Within DFT (r2SCAN), SrGeF in R-3m is found to have a vibrational free energy (50 K) of 32 meV/atom, a vibrational free energy (100 K) of 28 meV/atom, a vibrational free energy (200 K) of 10 meV/atom, a vibrational free energy (298 K) of -19 meV/atom, a vibrational free energy (600 K) of -150 meV/atom and a vibrational free energy (1000 K) of -383 meV/atom.
Within DFT (r2SCAN), the magnesium zirconium nitride MgZrN<sub>2</sub> in I4<sub>1</sub>/amd (absolute temperature 300 K) is found to have a lattice thermal conductivity (a) of 13 W/(m K), a lattice thermal conductivity (b) of 13 W/(m K) and a lattice thermal conductivity (c) of 10 W/(m K).
MgCd2S3 in Imm2 (at 300 K) was studied in DFT (r2SCAN), where its lattice thermal conductivity (a) equals 11 W/(m K), its lattice thermal conductivity (b) equals 7.3 W/(m K) and its lattice thermal conductivity (c) equals 8.4 W/(m K).
Within DFT (r2SCAN), the calcium copper zinc phosphide Ca<sub>3</sub>Cu<sub>2</sub>Zn<sub>2</sub>P<sub>4</sub> in P-3m1 (absolute temperature 300 K) is found to have a median free path (heat carriers) of 37 nm, a median speed (heat carriers) of 3.0 km/s and a median lifetime (heat carriers) of 12 ps.
Within r2SCAN + spin-orbit coupling, p-type transport in YBi<sub>2</sub>O<sub>4</sub>Br in P4/mmm is found to have a highest power factor over relaxation time (with a coefficient of at least 100 microvolt per K, 300 K) of 12 ×10¹⁰ W/(m K² s).
Within r2SCAN + spin-orbit coupling, electrons in the conduction band of copper chromium sulfide Cu<sub>2</sub>CrS<sub>4</sub> in I-42m (remark: The undoped crystal's own electrons and holes change the coefficient by 10 μV/K or more up to 10²⁰ per cm³ at 600 K and up to 10²⁰ at 900 K, and the second set's often at heavier doping and lower temperature too. Those values, of which some even have their sign reversed, hang on the gap, and on giving electrons and holes the same relaxation time. r2SCAN usually makes a gap too narrow. HSE06 gives these bands a gap of 1.15 eV) is found to have a highest power factor over relaxation time (300 K) of 13 ×10¹⁰ W/(m K² s), a highest power factor over relaxation time (600 K) of 30 ×10¹⁰ W/(m K² s) and a highest power factor over relaxation time (900 K) of 34 ×10¹⁰ W/(m K² s).
InAlWO6 in P-31c (at 300 K) was studied in DFT (r2SCAN), where its lattice thermal conductivity equals 8.6 W/(m K), its isotopically pure lattice thermal conductivity equals 8.6 W/(m K), its lattice thermal conductivity in 100 nm grains equals 5.4 W/(m K), its lattice thermal diffusivity equals 3.2 mm²/s, its isochoric heat capacity equals 2.70 MJ/(m³ K) and its heat capacity weighted anharmonic linewidth percent of frequency equals 1.7.
the indium titanium oxide In<sub>2</sub>Ti<sub>2</sub>O<sub>7</sub> in C2/m (absolute temperature 600 K) was studied in DFT (r2SCAN), where its lattice thermal conductivity equals 3.2 W/(m K), its isotopically pure lattice thermal conductivity equals 3.2 W/(m K), its lattice thermal conductivity in 100 nm grains equals 2.5 W/(m K), its lattice thermal diffusivity equals 1.1 mm²/s, its isochoric heat capacity equals 2.79 MJ/(m³ K) and its heat capacity weighted anharmonic linewidth percent of frequency equals 7.2.